DFT-PBEsol gives the CN$_{4}$Sc$_{5}$ (0 0 1) surface (I4/m) (9.0 Å slab) a density of states within about 0.2 eV of the Fermi level of 0.401 states/eV per atom.

DFT (LDA) gives the N$_{4}$TaZr$_{4}$ (0 0 1) surface (I4/m) (9.2 Å slab) a density of states within about 0.2 eV of the Fermi level of 0.381 states/eV per atom.

DFT-HSE06 predicts that the Al$_{6}$Co$_{5}$Ni (1 0 0) surface (P2/m) (12.0 Å slab) has a density of states within about 0.2 eV of the Fermi level of 0.259 states/eV per atom.

DFT-PBEsol gives GaGeV$_{4}$ (P4/mmm) a density of states within about 0.2 eV of the Fermi level of 0.766 states/eV per atom, a shear modulus (Hill average) of 90.30 GPa, a Young's modulus (Hill average) of 232.7 GPa, an elastic constant C11 of 265.0 GPa, an elastic constant C12 of 165.9 GPa and an elastic constant C13 of 120.3 GPa.

DFT (LDA) predicts that the (100) surface of YTiIr2Al (I-4m2) (4.0 Å film) (remark: doubtful) has a density of states within about 0.2 eV of the Fermi level of 0.775 states/eV per atom.

DFT-r2SCAN gives a slab model of the (101) surface of Ga$_{10}$La$_{2}$Pd (thickness ≈ 13 Å, indices referred to the ordered cell, Ge substituted for the outermost Ga) a density of states within about 0.2 eV of the Fermi level of 0.311 states/eV per atom.

DFT-r2SCAN predicts that the AuZr (1 0 1) surface (P4/nmm) (12.2 Å slab) has a density of states within about 0.2 eV of the Fermi level of 0.695 states/eV per atom.

vdW-DF-cx gives the Al$_{2}$CuNi$_{3}$ (1 1 0) surface (P4/mmm) (8.2 Å slab) a density of states within about 0.2 eV of the Fermi level of 0.510 states/eV per atom.

DFT-PBEsol predicts that the (001) surface of NbW2Mo8 (C2/m) (11.9 Å film) has a density of states within about 0.2 eV of the Fermi level of 0.690 states/eV per atom.

r2SCAN+rVV10 predicts that the AlSr (11$\bar{2}$0) surface (R$\bar{3}$m) (4.5 Å slab) has a density of states within about 0.2 eV of the Fermi level of 1.029 states/eV per atom.

r2SCAN+D3(BJ)-ATM predicts that Sc4ZrAg5 (P4/mmm) has a density of states within about 0.2 eV of the Fermi level of 0.879 states/eV per atom.

r2SCAN+SOC gives the In$_{2}$La$_{3}$Mg$_{3}$Pd (10$\bar{1}$0) surface (P$\bar{6}$2m) (13.2 Å slab) a density of states within about 0.2 eV of the Fermi level of 1.059 states/eV per atom.